At the PBE+D3(BJ) level, TiPtTe4 (space group P2/m) shows a density of states within about 0.2 eV of the Fermi level of 0.586 states/eV per atom, a spin polarisation near the Fermi level of 19.99 % and a largest spin moment on one atom of 0.188 μB.
At the PBEsol level, NbMnSi (space group P-62m) (+3% biaxial strain in the (0001) plane) shows a density of states within about 0.2 eV of the Fermi level of 0.872 states/eV per atom, a spin polarisation near the Fermi level of 60.82 %, a largest spin moment on one atom of 0.683 μB, an energy relative to the unstrained cell of 19.05 meV/atom and a mean in-plane stress, positive in tension of 6.920 GPa.
At the PBEsol level, Ni2AgCuPd2 (space group Amm2) shows a density of states within about 0.2 eV of the Fermi level of 1.202 states/eV per atom, a spin polarisation near the Fermi level of -54.72 % and a largest spin moment on one atom of 0.572 μB.
At the PBEsol level, CoCu2 (space group I4/mmm) shows a density of states within about 0.2 eV of the Fermi level of 0.824 states/eV per atom, a mean Fermi velocity of 3.544 10⁵ m/s, a spin polarisation near the Fermi level of -61.65 % and a largest spin moment on one atom of 1.575 μB.
At the r2SCAN level, CaZrCd4Sb4 (space group P2/m) (remark: doubtful) shows a density of states within about 0.2 eV of the Fermi level of 0.257 states/eV per atom.
According to rev-vdW-DF2, CdI2-type FeBr2 (space group P-3m1) (-1% uniaxial strain along [11-20]) has a density of states within about 0.2 eV of the Fermi level of 0.926 states/eV per atom, a mean Fermi velocity of 1.253 10⁵ m/s, a spin polarisation near the Fermi level of -100 %, a largest spin moment on one atom of 3.449 μB, an energy relative to the unstrained cell of 0.454 meV/atom and a uniaxial stress, positive in tension of -0.596 GPa. Measurements on unstrained FeBr2 (hexagonal, P-3m1) find an ordered moment of 4.4 μB (for Fe, neutron diffraction).
According to RPBE, Rh2NiCu2Al5 (space group C2/m) (+0.8% [010] uniaxial strain) has a density of states within about 0.2 eV of the Fermi level of 0.333 states/eV per atom, an energy relative to the unstrained cell of 0.578 meV/atom and a uniaxial stress, positive in tension of 1.561 GPa.
At the PBE level, C40 TaSi2 (space group P6422) shows a density of states within about 0.2 eV of the Fermi level of 0.354 states/eV per atom.
At the PBE level, CrReS6 (space group P4/m) (at 10 gigapascals) shows a density of states within about 0.2 eV of the Fermi level of 0.416 states/eV per atom.
According to LAK, B2 RuSi (remark: doubtful) has a density of states within about 0.2 eV of the Fermi level of 0.116 states/eV per atom.
According to PBEsol, MgHfZr2 (space group Pmm2) (at 8 gigapascals) has a density of states within about 0.2 eV of the Fermi level of 1.036 states/eV per atom.
According to rev-vdW-DF2, CdZnO2 (space group P4mm) (in the CdSnO2 lattice) has a density of states within about 0.2 eV of the Fermi level of 0.170 states/eV per atom and a mean Fermi velocity of 3.808 10⁵ m/s.